DFT results

According to PBEsol+DMFT, substitutional niobium on the silicon site in Lu2Si2O7 (space group C2/m) (substitution level 1/6) has a largest lasting moment of a d shell in the paramagnet of 0.898 μB and a largest instantaneous moment of a d shell of 1.515 μB.
According to PBEsol+DMFT, Mg2Mn2TeSe3 (space group Fmm2) (remark: not the ground state) has a largest lasting moment of a d shell in the paramagnet of 4.803 μB and a largest instantaneous moment of a d shell of 4.823 μB.
According to PBEsol+DMFT, a FeIr8(110) slab (space group I4/mmm) (11.4 Å thick film) has a largest lasting moment of a d shell in the paramagnet of 1.178 μB, a largest instantaneous moment of a d shell of 2.160 μB and a mass enhancement of the quasiparticles of 1.345.
At the PBEsol+DMFT level, a neutral molybdenum-on-manganese antisite in MoMnGaN (space group P-3m1) (simulation box of 32 atoms) shows a largest lasting moment of a d shell in the paramagnet of 2.083 μB and a largest instantaneous moment of a d shell of 2.702 μB.
At the PBEsol+DMFT level, Al substituting for Co in CoV (space group Pm-3m) (1 in 16) shows a largest lasting moment of a d shell in the paramagnet of 0.845 μB and a largest instantaneous moment of a d shell of 2.008 μB.
At the PBEsol+DMFT level, ordered Ta0.75Nb0.25Co3 (space group Cmmm) shows a largest lasting moment of a d shell in the paramagnet of 0.223 μB and a largest instantaneous moment of a d shell of 1.724 μB.
At the PBEsol+DMFT level, substitutional barium on the lanthanum site in La2Ni2Au (space group Cmmm) (Ba doping level: 25%) shows a largest lasting moment of a d shell in the paramagnet of 0.091 μB and a largest instantaneous moment of a d shell of 0.995 μB.
According to PBEsol+DMFT, Mo substituting for Mn in Heusler Co2MnGa (space group Fm-3m) (1 in 8) has a largest lasting moment of a d shell in the paramagnet of 3.374 μB and a largest instantaneous moment of a d shell of 3.569 μB.
According to PBEsol+DMFT, CoCN2 (space group P63/mmc) has a largest lasting moment of a d shell in the paramagnet of 0.382 μB and a largest instantaneous moment of a d shell of 1.367 μB.
At the PBEsol+DMFT level, CuFeSb (space group P4/nmm) shows a largest lasting moment of a d shell in the paramagnet of 1.906 μB, a largest instantaneous moment of a d shell of 2.367 μB and a mass enhancement of the quasiparticles of 4.672.
According to PBEsol+DMFT, Co (space group P6/mmm) has a largest lasting moment of a d shell in the paramagnet of 0.806 μB, a largest instantaneous moment of a d shell of 1.615 μB and a mass enhancement of the quasiparticles of 2.309.
According to PBEsol+DMFT, Fe2Ni7 (space group P-31m) has a largest lasting moment of a d shell in the paramagnet of 2.243 μB and a largest instantaneous moment of a d shell of 2.584 μB.
At the PBEsol+DMFT level, Fe5Rh3 (space group Im-3m) shows a largest lasting moment of a d shell in the paramagnet of 2.596 μB and a largest instantaneous moment of a d shell of 2.812 μB.
At the PBEsol+DMFT level, an isolated sheet of MoSn4S10 (space group C2/m) (1 layer thick) shows a largest lasting moment of a d shell in the paramagnet of 1.487 μB and a largest instantaneous moment of a d shell of 2.199 μB.
At the PBEsol+DMFT level, a (010) film of IrCo (about 8 Å thick ({0001} on the underlying hexagonal axes), with Ni for the outermost Co) shows a largest lasting moment of a d shell in the paramagnet of 0.522 μB, a largest instantaneous moment of a d shell of 1.556 μB and a mass enhancement of the quasiparticles of 1.511.
At the PBEsol+DMFT level, Zr2AlFe7Au2 (space group Cmm2) (near configuration) shows a largest lasting moment of a d shell in the paramagnet of 1.791 μB and a largest instantaneous moment of a d shell of 2.362 μB.
According to PBEsol+DMFT, Ca2Rh3AlSi4 (space group P-4m2) has a largest lasting moment of a d shell in the paramagnet of 0.060 μB and a largest instantaneous moment of a d shell of 1.153 μB.
According to PBEsol+DMFT, Co substituting for Al in Nb4AlC3 (space group P63/mmc) (25% Co) has a largest lasting moment of a d shell in the paramagnet of 0.631 μB and a largest instantaneous moment of a d shell of 1.694 μB.
At the PBEsol+DMFT level, a neutral vacancy on the lithium sublattice in Li2MnI5 (space group Cm) (simulation box of 32 atoms) shows a largest lasting moment of a d shell in the paramagnet of 4.351 μB and a largest instantaneous moment of a d shell of 4.428 μB.
At the PBEsol+DMFT level, BaSr2FeSn2O9 (space group P-3m1) shows a largest lasting moment of a d shell in the paramagnet of 3.882 μB and a largest instantaneous moment of a d shell of 4.023 μB.
At the PBEsol+DMFT level, a neutral vacancy on the zinc sublattice (site 3 of 4) in Ta3MoZn8 (space group P3m1) (simulation box of 36 atoms) shows a largest lasting moment of a d shell in the paramagnet of 0.094 μB and a largest instantaneous moment of a d shell of 1.760 μB.
At the PBEsol+DMFT level, substitutional arsenic on the phosphorus site in Pt5NiP (space group P4/mmm) (substitution level 1/4) shows a largest lasting moment of a d shell in the paramagnet of 0.573 μB and a largest instantaneous moment of a d shell of 1.065 μB.
At the PBEsol+DMFT level, Cu3Nb2O8 (space group P-1) (remark: not the ground state) shows a largest lasting moment of a d shell in the paramagnet of 0.926 μB and a largest instantaneous moment of a d shell of 0.978 μB.
According to PBEsol+DMFT, MnCu2Ge (space group Cmcm) has a largest lasting moment of a d shell in the paramagnet of 3.109 μB and a largest instantaneous moment of a d shell of 3.338 μB.